{"formula": "Pd2 Si1", "sg": "P-62m, No. 189", "case": "interstitial H (H_i), under 1 bar of H2, if no compound forms", "xc": "r2SCAN", "remark": "not checked against measurements", "log₁₀ solubility of H (H/host atomic ratio) at 100 °C": -12.2, "log₁₀ solubility of H (H/host atomic ratio) at 400 °C": -8.0, "log₁₀ solubility of H (H/host atomic ratio) at 800 °C": -6.0}